Calculated properties

formula	symmetry	method	remark	result
Ba₃MgAg₂	P4/mmm	PET-MAD-S 1.6 (machine-learned potential)	-	GH 11.84 GPa; E_Hill 30.61 GPa; c11 37.50 GPa; c12 17.02 GPa; c13 19.50 GPa; c33 34.45 GPa
Cs2H6GeO6	R-3	optPBE-vdW	-	GH 4.86 GPa; E_Hill 13.48 GPa; c11 36.46 GPa; c12 19.46 GPa; c13 19.52 GPa
Cs2CaCl2I2	I4/mmm	MACE-MPA-0 (machine-learned potential)	-	GH 6.69 GPa; E_Hill 17.28 GPa; c11 33.16 GPa; c12 9.56 GPa; c13 5.51 GPa; c33 20.91 GPa
PbSnZn2Te4	C2/m	PET-MAD-S 1.6 (machine-learned potential)	-	GH 20.77 GPa; E_Hill 54.20 GPa; isotropic Poisson ratio (VRH) 0.305; speed of sound (longitudinal, polycrystalline) 3.220 km s⁻¹; transverse acoustic velocity vT in polycrystalline form 1.706 km s⁻¹; ΘD (elastic) 186.7 K
SrInCuS3	Cmcm	PBEsol	-	GH 20.22 GPa; E_Hill 54.44 GPa; isotropic Poisson ratio (VRH) 0.346; speed of sound (longitudinal, polycrystalline) 4.156 km s⁻¹; transverse acoustic velocity vT in polycrystalline form 2.017 km s⁻¹
In2PSb	R3m	MACE-MPA-0+D3(BJ) (machine-learned potential)	-	GH 18.34 GPa; E_Hill 49.37 GPa; c11 84.42 GPa; c12 41.04 GPa; c13 35.05 GPa; c33 89.48 GPa
Ge₅Se₄Te	Immm	PBEsol	doubtful: the cell is unstable against strain in DFT	GH 38.30 GPa; E_Hill 95.95 GPa; isotropic Poisson ratio (VRH) 0.253; speed of sound (longitudinal, polycrystalline) 4.388 km s⁻¹; transverse acoustic velocity vT in polycrystalline form 2.524 km s⁻¹; ΘD (elastic) 296.6 K
In2Ga2AlAs5	I-4m2	PBEsol	-	GH 34.32 GPa; E_Hill 87.28 GPa; c11 116.4 GPa; c12 26.23 GPa; c13 48.23 GPa
In₅AlN₄As₂	P3m1	PET-OMat-S (machine-learned potential)	-	GH 24.60 GPa; E_Hill 67.19 GPa; c11 105.9 GPa; c12 65.91 GPa; c13 64.97 GPa; c33 157.8 GPa
Mg3Ir2RhSn3	P-62m	PET-OMAD-S (machine-learned potential)	-	GH 53.20 GPa; E_Hill 139.1 GPa; c11 209.3 GPa; c12 111.8 GPa; c13 82.73 GPa; c33 141.6 GPa
Bi5SbAs3Se3	Cm	MACE-MPA-0 (machine-learned potential)	doubtful: it relaxed to a cell whose proportions differ from the given one's by over 8%	GH 10.67 GPa; E_Hill 29.07 GPa; max. Γ phonon freq. (computed cell) 150.1 1/cm; isotropic Poisson ratio (VRH) 0.362; speed of sound (longitudinal, polycrystalline) 2.510 km s⁻¹; transverse acoustic velocity vT in polycrystalline form 1.166 km s⁻¹
HfTaSi	Ima2	PET-OMat-S (machine-learned potential)	-	GH 103.1 GPa; E_Hill 257.3 GPa; isotropic Poisson ratio (VRH) 0.248; speed of sound (longitudinal, polycrystalline) 4.983 km s⁻¹; transverse acoustic velocity vT in polycrystalline form 2.883 km s⁻¹; ΘD (elastic) 368.4 K
AuCuIn₂Te₄	I4̄2m	WC	-	GH 17.79 GPa; E_Hill 47.85 GPa; c11 65.70 GPa; c12 44.41 GPa; c13 44.11 GPa; c33 65.95 GPa
Rb2LaYTe4	P2/m	MACE-MPA-0 (machine-learned potential)	-	GH 14.32 GPa; E_Hill 35.93 GPa; isotropic Poisson ratio (VRH) 0.254; speed of sound (longitudinal, polycrystalline) 3.040 km s⁻¹; transverse acoustic velocity vT in polycrystalline form 1.745 km s⁻¹; ΘD (elastic) 168.6 K
RbSbTe₂	R3̄m	PET-OMat-S (machine-learned potential)	-	GH 13.55 GPa; E_Hill 34.35 GPa; c11 45.27 GPa; c12 11.23 GPa; c13 17.32 GPa; c33 38.86 GPa
NbMn4Pb	F-43m	MACE-MPA-0 (machine-learned potential)	-	GH 46.61 GPa; E_Hill 127.5 GPa; c11 218.3 GPa; c12 131.5 GPa; c44 48.87 GPa; isotropic Poisson ratio (VRH) 0.368